At the binary-encounter-Bethe (BEB) theory on Hartree-Fock orbitals with an ωB97M-V threshold level, gaseous Si(allyl)Cl3 (name: (allyl)trichlorosilane) (remark: this method missed its lab check) shows a peak total electron-impact ionisation cross-section of 18.3 Å².

According to ωB97X-D3(BJ), the TiBr3F + HF → TiBr2F2 + HBr protolysis transition state in the gas phase (singlet pathway) has a forming H–Br bond length of 1.63 angstrom and a Mayer bond index for the forming H-Br bond of 0.56.